DFT results

formula & space group & case & theory & remark & result \\
\hline
VN & P$\bar{6}$m2, hexagonal & substitutional molybdenum on the vanadium site, element-rich limits at μ$_{i}$ = μ$_{i}$(pure element) or where a vacancy formation energy reaches zero, other compounds neglected & RPBE on r2SCAN geometries & not checked against measurements & heat of solution of bulk molybdenum at the V-rich limit 1.14 eV; heat of solution of bulk molybdenum at the N-rich limit -0.80 eV \\
MoSi$_{2}$ & I4/mmm, tetragonal & substitutional indium on the silicon site & PBEsol on r2SCAN geometries & not checked against measurements; may not be converged with the cell's size & solution energy of In relative to bulk In and bulk Si 2.36 eV \\
Ni$_{2}$Si & Pnma, orthorhombic & substitutional hafnium on the nickel site, lowest-energy inequivalent site, rich limits bounded by the elemental phases or spontaneous vacancy formation, competing compounds not considered & RPBE on r2SCAN geometries & not checked against measurements & heat of solution of bulk hafnium at the Ni-rich limit 0.71 eV; heat of solution of bulk hafnium at the Si-rich limit -0.06 eV \\
V atom inserted into amorphous Si$_{3}$N$_{4}$ & - & defect charge +3, E$_{F}$ at mid-gap, mean over cells (lowest-energy site in each) & r2SCAN+rVV10 on r2SCAN geometries & not checked against measurements; a learned potential made the glass; the guest binds to a flaw of the glass in some cells & incorporation energy with respect to bulk V 2.03 eV; solution energy relative to a free V atom -2.88 eV \\